At the r2SCAN meta-GGA level, pyrochlore Bi2Os2O7 (remark: doubtful) shows a minimum distance from Os to its nearest neighbors of 2.005 angstrom and a largest Os–ligand distance in the first coordination shell of 2.005 angstrom.